First-principles data

AlB2-type chromium diboride, neutral chromium vacancy, B-rich limit, 24-atom supercell | r2SCAN (remark: doubtful: it includes the strain energy of another functional's geometry) | defect formation energy: 0.39 eV
L12 NbCo3 (space group Pm-3m), neutral Co-on-Nb antisite, 32-atom cell, Co-rich | PW91 (remark: doubtful: it includes the strain energy of another functional's geometry) | defect formation energy: 0.93 eV
elemental magnesium (space group R3̄m), neutral vacancy (site 1 of 2), 27 atoms per supercell, pure elements as reference | LAK (remark: doubtful: it includes the strain energy of another functional's geometry) | defect formation energy: 1.03 eV
MoTaS₂Se₂ (space group P6̄m2), neutral tantalum on the molybdenum site, 24 atoms per supercell, pure elements as reference | PBE+D3(BJ) | defect formation energy: -0.19 eV
WMo₃N₄ (space group P6̄m2), neutral nitrogen vacancy (next to 3 Mo and 3 W), 32 atoms per supercell, pure elements as reference | PET-MAD-S 1.6 (machine-learned potential) | defect formation energy: 1.59 eV
In₂Ga₃As₅ (space group Cm), neutral arsenic vacancy (site 2 of 5), 30 atoms per supercell, pure elements as reference | PET-MAD-S 1.6 (machine-learned potential) | defect formation energy: 2.10 eV
lithium hydride (space group R3̄m), neutral hydrogen vacancy, in-plane strain: -2.4% biaxial, plane: (111), cell size: 54 atoms, μ_H at the H-rich limit | PBEsol | defect formation energy: 1.47 eV
alpha-caesium antimony chloride (space group P321), neutral oxygen interstitial, 28 atoms per supercell, pure elements as reference | LDA (remark: doubtful: it includes the strain energy of another functional's geometry) | defect formation energy: 0.10 eV
ScAlN₂ (space group Pna2₁), neutral aluminum vacancy, 32 atoms per supercell, pure elements as reference | LDA (remark: doubtful: it includes the strain energy of another functional's geometry) | defect formation energy: 9.80 eV
InAu₇O₄ (space group C2/m), neutral hydrogen interstitial, 36 atoms per supercell, pure elements as reference | MACE-MPA-0 (machine-learned potential) | defect formation energy: -0.03 eV
Cu2GaAlS4 (space group I-4), neutral Cu vacancy (site 1 of 2), under +2.25% of biaxial strain in the (001) plane, 32-atom cell, from the pure elements | optB88-vdW (remark: doubtful: it includes the strain energy of another functional's geometry) | defect formation energy: 0.80 eV
LiC (space group Immm), neutral lithium vacancy, C-rich limit, 32-atom supercell | revPBE+D3(BJ) (remark: doubtful: it includes the strain energy of another functional's geometry) | defect formation energy: 4.47 eV
Nb2W3 (space group I4/mmm), neutral W vacancy (next to 4 Nb and 4 W), 25-atom cell, W-rich | r2SCAN | defect formation energy: 3.69 eV
MgZnO₂ (space group Cm), neutral zinc vacancy, 32-atom supercell at +3% equibiaxial strain parallel to (112̄0), pure elements as reservoirs | LDA (remark: doubtful: it includes the strain energy of another functional's geometry) | defect formation energy: 6.29 eV
fcc iridium (space group Fm3̄m), neutral vacancy, 27 atoms per supercell, pure elements as reference | PET-OMat-S (machine-learned potential) | defect formation energy: 2.01 eV; vs measured: Ir (Fm-3m): vacancy formation energy 1.97 eV
Mo₂S₃Te (space group P3m1), neutral molybdenum on the sulfur site (site 1 of 6), 36 atoms per supercell, pure elements as reference | LDA (remark: doubtful: it includes the strain energy of another functional's geometry) | defect formation energy: 5.70 eV
InGa3Al2P6 (space group P3m1), neutral P vacancy (site 4 of 6), 36-atom cell, from the pure elements | PBEsol+D3 (remark: doubtful: it includes the strain energy of another functional's geometry) | defect formation energy: 3.75 eV
Zr₂IrAuSn₂ (space group R3m), neutral tin vacancy (10-fold site), 24 atoms per supercell, pure elements as reference | SevenNet-0 (machine-learned potential) | defect formation energy: 2.79 eV
Be3CdS2Te2 (space group R3m), neutral Te vacancy (site 2 of 2), 32-atom cell, from the pure elements | PBE | defect formation energy: 4.21 eV
SiGe (space group P3m1), neutral germanium on the silicon site (site 1 of 4), Ge-rich limit, 32-atom supercell | rVV10 (remark: doubtful: it includes the strain energy of another functional's geometry) | defect formation energy: 0.24 eV
PdAgCu₂ (space group P4/mmm), neutral copper vacancy, 32 atoms per supercell, pure elements as reference | PBE (remark: doubtful: it includes the strain energy of another functional's geometry) | defect formation energy: 0.64 eV
B2 TiRu (space group Pm-3m), neutral Ti vacancy, 32-atom cell, Ti-rich | revTPSS (remark: doubtful: it includes the strain energy of another functional's geometry) | defect formation energy: 4.54 eV
InGa₂AlO₆ (space group Cm), neutral oxygen vacancy (next to 1 Ga), 30 atoms per supercell, pure elements as reference | PBEsol (remark: doubtful: it includes the strain energy of another functional's geometry) | defect formation energy: 3.88 eV
TaSi₄C₅ (space group P3m1), neutral oxygen interstitial, 40 atoms per supercell, pure elements as reference | PBE (remark: doubtful: it includes the strain energy of another functional's geometry) | defect formation energy: -1.07 eV
Au₅Sn (space group R32), neutral gold interstitial, Sn-rich limit, 24-atom supercell | PBEsol (remark: doubtful) | defect formation energy: 1.91 eV
Cd2ZnSTe2 (space group P3m1), neutral Te-on-Cd antisite (next to 3 S and 1 Te), 24-atom cell, from the pure elements | PBE+D3(BJ) (remark: doubtful: it includes the strain energy of another functional's geometry) | defect formation energy: 2.89 eV
Zr₃C₂ (space group R3̄c), neutral carbon vacancy, C-rich limit, 30-atom supercell | MACE-MPA-0 (machine-learned potential) | defect formation energy: 1.85 eV
calcite-type gallium orthoborate, neutral boron vacancy, 40 atoms per supercell, pure elements as reference | LDA (remark: doubtful: it includes the strain energy of another functional's geometry) | defect formation energy: 10.83 eV
GaSc₃O₆ (space group R3̄), neutral oxygen vacancy, 40 atoms per supercell, pure elements as reference | r²SCAN+rVV10 (remark: doubtful: it includes the strain energy of another functional's geometry) | defect formation energy: 6.21 eV
Ga₃AlO₆ (space group R3), neutral gallium on the aluminum site, 40 atoms per supercell, pure elements as reference | MS2 (remark: doubtful: it includes the strain energy of another functional's geometry) | defect formation energy: 3.17 eV
Ba₂TiSnO₆ (space group Amm2), neutral tin vacancy, 40 atoms per supercell, pure elements as reference | PBEsol | defect formation energy: 10.63 eV
Ag₆ZnIn (space group P4/mmm), neutral zinc on the indium site, 32 atoms per supercell, pure elements as reference | PBE | defect formation energy: 0.06 eV